Calculated properties

| crystal | space group | theory | perceptual lightness L* | a* coordinate in CIELAB color space | CIELAB b* | CIELAB chroma C* |
|---|---|---|---|---|---|---|
| PrPtSn | Pnma, #62 | r2SCAN | 71 | 2 | 2 | 3 |
| CaAu6Zn2 | P6/mmm, #191 | r2SCAN | 84 | 2 | 2 | 3 |
| FeNiGaAl | F-43m, #216 | r2SCAN | 80 | -2 | 16 | 16 |
| Sr2Rh4PtSn3 | P-4m2, #115 | r2SCAN | 77 | 1 | 3 | 3 |
| TiCo4Pt | F-43m | r2SCAN | 81 | 0.00 | 4 | 4 |
| HfNb3Al2C2 | P3m1, #156 | r2SCAN | 73 | 2 | -1 | 3 |
| La4AgIn12 | Im-3m | r2SCAN | 87 | 0.00 | 6 | 6 |
| Zn5Al | C2/m, #12 | r2SCAN | 93 | 6 | 6 | 8 |